First-principles data

PBEsol gives hexagonal PtSc₆Se₂ [P6̄2m] a density of states within about 0.2 eV of the Fermi level of 1.136 states/eV per atom, a shear modulus (Hill average) of 39.32 GPa, a Young's modulus (Hill average) of 102.7 GPa, an elastic constant C11 of 131.3 GPa, an elastic constant C12 of 80.56 GPa and an elastic constant C13 of 60.65 GPa.